Simulation summary

Within OFR2, Ta2Co3Ru (space group R-3m) (remark: doubtful: it includes the strain energy of another functional's geometry) is found to have a formation energy of -0.2 eV per atom. WVO4 (space group Pmn21) was studied in HSE12s, where its density of states within about 0.4 eV of the Fermi level equals 0.089 states/eV per atom, its spin polarisation near the Fermi level equals 22.35 % and its largest spin moment on one atom equals 1.573 μB. RbGeVCl6 (space group P312) was studied in r2SCAN, where its magnetic moment equals 0.2 μB per atom. Within PBEsol, the (110) surface plane of full-Heusler MnCo2Al (film thickness 6.0 Å) is found to have a surface energy of 2.7 J/m². Li2IrBr6 (space group R-3) was studied in r²SCAN+D3(BJ), where its formation energy equals -1.1 eV per atom. A neutral aluminum vacancy (next to 6 Al, 4 Ti and 2 Zr) in ZrTi2Al5 (space group C2/m) (32-atom supercell, referenced to the pure elements) was studied in HSE06 (remark: doubtful: it includes the strain energy of another functional's geometry), where its formation energy equals 2.9 eV. Within PBEsol, a slab cut parallel to the (001) plane of MnAl2Ge (around 8 Å in thickness, indices relative to the ordered structure's axes, outermost Al exchanged for Ga) is found to have a density of states within about 0.2 eV of the Fermi level of 0.808 states/eV per atom, a spin polarisation near the Fermi level of -54.61 % and a largest spin moment on one atom of 2.080 μB. A neutral Si-on-Ir antisite in UIrSi3 (space group I4mm) (25-atom cell) was studied in optB86b-vdW, where its density of states within about 0.4 eV of the Fermi level equals 1.304 states/eV per atom, its spin polarisation near the Fermi level equals 52.37 %, its net spin moment of the cell equals 9.537 μB and its largest spin moment on one atom equals 1.896 μB. A sheet of Zr3TiSe2Te6 (space group P2/m) (2 layers) was studied in r²SCAN+D3(BJ), where its work function equals 5.0 eV. Within r2SCAN, the (11-20) surface plane of RbBrF6 (space group R-3m) (film thickness 3.9 Å) is found to have a surface energy of 0.1 J/m². The (010) surface plane of LaPTe (space group Pnma) (film thickness 4.0 Å) was studied in SevenNet-l3i5 (machine-learned potential), where its surface energy equals 0.5 J/m². Within HSE06, a neutral sulfur vacancy (site 1 of 3) in a sheet of Hf2PtS3Se3 (27-site supercell) is found to have an ionization energy of 6.2 eV. Hafnium on the zirconium site (site 2 of 3) in ordered Zr0.875Ti0.125N (space group P4/mmm) (1-in-14 replacement) was studied in r2SCAN, where its density of states within about 0.4 eV of the Fermi level equals 0.334 states/eV per atom. NbW3S3Se5 (space group P3m1) was studied in HSE12, where its density of states within about 0.4 eV of the Fermi level equals 0.199 states/eV per atom. Within HSE06, the (100) surface plane of CsGaBr4 (space group Pnma) (film thickness 6.1 Å) is found to have a theoretical band gap of 5.2 eV. ZrMoSeTe3 (space group P3m1) was studied in r²SCAN+rVV10, where its density of states within about 0.4 eV of the Fermi level equals 0.324 states/eV per atom. A neutral nitrogen antisite on the germanium site in Zr3GeN2 (space group P63/mmc) (36-site supercell) was studied in r²SCAN+SOC, where its density of states within about 0.4 eV of the Fermi level equals 0.378 states/eV per atom. The (110) surface plane of LaPtAs (space group I41md) (film thickness 7.4 Å) was studied in r²SCAN+SOC, where its electron affinity equals 3.5 eV. Within v2-sregTM, the (010) surface of Fe5Ir (space group Cmmm) (17.3 Å film) is found to have a work function of 3.9 eV. Within PBEsol+SOC, the (100) surface plane of YbMn2Ge2 (space group I4/mmm) (film thickness 5.8 Å) (remark: 4f moments left out) is found to have a density of states within about 0.2 eV of the Fermi level of 0.603 states/eV per atom, a largest spin moment on one atom of 2.884 μB and a largest orbital moment on one atom, in size of 0.017 μB. Within r2SCAN, the (100) surface plane of HfPd4In3 (space group I4/mmm) (film thickness 6.9 Å) is found to have a mean distance to the nearest neighbour of 2.760 Å, a distance between the film's outermost nuclei of 5.068 Å and a shortest distance between two atoms of 2.685 Å. Within r²SCAN+D3(BJ)-ATM, sodium on the cadmium site in CdIn2O4 (space group I41/amd) (1-in-4 replacement) is found to have a theoretical widest gap near the Fermi level of 1.786 eV and a theoretical gap between filled and empty levels of 0.000 eV. Within optB88-vdW, Si8Ge3C3Sn2 (space group Pm) (remark: doubtful: it includes the strain energy of another functional's geometry) is found to have a formation energy of 0.4 eV per atom. Within HSE06, a neutral indium vacancy (site 1 of 3) in ordered Sc0.25In0.375Ga0.375N (space group P3m1) (48-site supercell) is found to have a mean outward shift of the defect site's first shell of neighbours of 0.151 Å and a largest shift of a host atom of 0.199 Å. Indium on the palladium site in CaPd2Zn2 (space group P4/mbm) (1-in-12 replacement) was studied in PBEsol, where its density of states within about 0.4 eV of the Fermi level equals 0.365 states/eV per atom. Within r2SCAN, gallium on the silicon site in Cu5Si2S7 (space group P1) (1-in-4 replacement) is found to have a density of states within about 0.4 eV of the Fermi level of 0.465 states/eV per atom. Within PBEsol, sodium on the copper site (site 2 of 2) in Cu2ZnSnS4 (space group I-4) (1-in-8 replacement) (remark: doubtful) is found to have a theoretical widest gap near the Fermi level of 0.244 eV. A neutral tungsten vacancy in WRu3Si2 (space group P4/mmm) (24-site supercell) was studied in HSE06, where its density of states within about 0.4 eV of the Fermi level equals 0.293 states/eV per atom. Within r²SCANh, hexagonal YGaO3 (space group P63cm) is found to have a theoretical widest gap near the Fermi level of 4.588 eV and a theoretical gap between filled and empty levels of 4.588 eV. Within HSE06, the (110) surface plane of LiGaO2 (space group I-42d) (film thickness 4.7 Å) is found to have a mean distance to the nearest neighbour of 1.790 Å, a distance between the film's outermost nuclei of 3.242 Å and a shortest distance between two atoms of 1.725 Å. The (11-20) surface plane of VCu2 (space group P6/mmm) (film thickness 8.3 Å) was studied in MACE-MPA-0 (machine-learned potential), where its surface energy equals 1.5 J/m². A neutral Sb vacancy in NpSbSe (space group P4/nmm) (24-atom cell, from the pure elements) was studied in r2SCAN (remark: doubtful: it includes the strain energy of another functional's geometry), where its formation energy equals 0.8 eV.